Calculations on the gas-phase dissociative electron attachment e⁻ + ZnEtBr → ZnBr⁻ + C2H5 with ωB97M-V//ωB97X-D3(BJ) (remark: not checked against measurements) yield a thermodynamic threshold (T = 0 K) of 0.66 eV.
Calculations on the gas-phase DEA channel Ni(CO)2(py) + e⁻ → Ni(CO)2⁻ + py (py: pyridine) with ωB97M-V//ωB97X-D3(BJ) (remark: not checked against measurements; the double hybrid and the other functionals disagree) yield a thermodynamic threshold (T = 0 K) of 0.54 eV.
With ωB97M-V//ωB97X-D3(BJ), we obtain for the gas-phase ion-pair process e⁻ + SnCl(NH2)2 → SnCl(NH2)⁺ + NH2⁻ + e⁻ (remark: not checked against measurements) a thermodynamic threshold (T = 0 K) of 9.54 eV.
With ωB97M-V//ωB97X-D3(BJ), we obtain for the gas-phase dissociative ionization e⁻ + SiF3(OPh) → SiF3 + OPh⁺ + 2 e⁻ (remark: not checked against measurements) a thermodynamic threshold (T = 0 K) of 13.16 eV.
Calculations on the gas-phase dissociative electron attachment e⁻ + InMe(iBu) → In(iBu)⁻ + CH3 with PBE0-D3(BJ)//ωB97X-D3(BJ) (remark: not checked against measurements) yield a thermodynamic threshold (T = 0 K) of 0.86 eV.
Calculations on the gas-phase dissociative electron attachment e⁻ + SnH3(NiPr2) → SnH3⁻ + NiPr2 with ωB97M-V//ωB97X-D3(BJ) (remark: not checked against measurements) yield a thermodynamic threshold (T = 0 K) of 0.64 eV.
Calculations on the gas-phase dissociative ionization e⁻ + GaMe2(dmae) → GaMe(dmae)⁺ + CH3 + 2 e⁻ (dmae: 2-dimethylaminoethoxo) with r2SCAN-D4//ωB97X-D3(BJ) (remark: not checked against measurements) yield a thermodynamic threshold (T = 0 K) of 8.22 eV.
With B2GP-PLYP-D3(BJ)//ωB97X-D3(BJ), we obtain for the gas-phase dissociative electron attachment e⁻ + MoCp2(OMe) → MoCp(OMe) + Cp⁻ (remark: not checked against measurements) a thermodynamic threshold (T = 0 K) of 1.55 eV.
Calculations on electron-attachment-induced NH3 loss from gas-phase HfCl2(NH3) giving HfCl2⁻ with r2SCAN-D4//ωB97X-D3(BJ) (remark: not checked against measurements) yield a thermodynamic threshold (T = 0 K) of -0.30 eV.
Calculations on the gas-phase dissociative ionization e⁻ + BHEt → BH⁺ + C2H5 + 2 e⁻ with B2GP-PLYP-D3(BJ)//ωB97X-D3(BJ) (remark: not checked against measurements) yield a thermodynamic threshold (T = 0 K) of 13.01 eV.
With r2SCAN-D4//ωB97X-D3(BJ), we obtain for Hf(NCO)(g) + e⁻ → Hf(g) + NCO⁻(g) (remark: not checked against measurements; an atom's spin-orbit lowering may be too small) a thermodynamic threshold (T = 0 K) of 1.87 eV.
Calculations on the gas-phase dissociative electron attachment e⁻ + PCl2(NEt2) → PCl(NEt2) + Cl⁻ with PBE0-D3(BJ)//ωB97X-D3(BJ) (remark: not checked against measurements) yield a thermodynamic threshold (T = 0 K) of -0.04 eV.